MVS predicts that cubic Fe3NiN4 (P-43m) has a reflectivity at 589 nm of 68.04 %, a n(589 nm) of 2.653, a 589 nm extinction coefficient of 4.456, a n(193 nm) of 1.198 and a 193 nm extinction coefficient of 1.590.
HISS predicts that tetragonal URh2Pb2 (I4/mmm) has a calculated energy gap of 0.0 eV.